First-principles data

| compound | symmetry | case | theory | remark | result |
|---|---|---|---|---|---|
| AgCu3S2 | R-3m | - | r2SCAN | - | ρ_calc 6.314 g/cm³; average nearest-neighbor distance ⟨dNN⟩ 2.385 Å; a-axis length 3.849 Å; unit-cell edge length c 22.31 Å; ⟨d⟩ from the Ag site to its 8 NNs 2.866 Å |
| Ca2LaInS4 | Imma | Imma order with 46% unlike pairs | PET-OMat-S+D3(BJ) (machine-learned potential) | - | energy per atom referenced to the P2/m atomic arrangement -0.244 meV/atom |
| VMo5N3 | P3m1 | - | r2SCAN | - | ρ_calc 9.017 g/cm³; average nearest-neighbor distance ⟨dNN⟩ 2.112 Å; a-axis length 2.870 Å; unit-cell edge length c 14.78 Å; ⟨d⟩ from the V site to its 3 NNs 2.014 Å |
| ordered Hf0.75Ti0.25O2 | R-3m | at 15 GPa | PET-OMat-S+D3(BJ) (machine-learned potential) | - | average volume per atom 9.8 A^3/atom |
| PtPd2Cu9 | I4/mmm | I4/mmm order with 56% unlike pairs | PBEsol | - | average volume per atom 12.3 A^3/atom |
| Li6WO6 | R-3 | - | B1WC | - | computed bandgap energy 4.91 eV |
| TiSnPt2S8 | C2/m | -0.8% uniaxial strain along [001] | PBEsol | doubtful: the gap is so narrow that the bands may be inverted | conduction-band effective mass 0.35 m_e |
| MgTiCl6 | P-3 | - | HSE06 | - | energy per atom referenced to the R-3 atomic arrangement -39.43 meV/atom |
| RuIn3 | P4_2/mnm | - | HSE06 | - | computed bandgap energy 0.54 eV |
| cadmium zirconate | R-3 | on the lattice of NiZrO3 | HSE06 | - | average nearest-neighbor distance ⟨dNN⟩ 2.000 Å; ⟨d⟩ from the Cd site to its 6 NNs 2.209 Å |
| BaCaPCl | R3m | - | PET-MAD-S 1.6 (machine-learned potential) | without LO-TO splitting | highest-frequency Γ mode without LO–TO splitting 257 1/cm |
| Cd3Zn5Se4Te4 | R3m | -2.25% uniaxial strain along [0001] | PBEsol | - | average volume per atom 27.1 A^3/atom |
| HfZr2VN4 | Cm | -0.75% uniaxial strain along [100] | PBEsol | - | average volume per atom 10.9 A^3/atom |
| HfTiNbSn | P4mm | - | HSE06 | - | average volume per atom 19.5 A^3/atom |
| Rb2NbCl6 | Fm-3m | on the lattice of Rb2NbBr6 | AM05 | - | bulk modulus B0 4 GPa |
| TiW2AlC2 | P6_3/mmc | +3% biaxial strain in the (0001) plane | r2SCAN | - | a-axis length 3.071 Å; unit-cell edge length c 18.44 Å; ρ_calc 10.29 g/cm³; average nearest-neighbor distance ⟨dNN⟩ 2.252 Å; d_min(Ti–first shell) 2.184 Å; d_max from Ti to its first coordination shell 2.184 Å |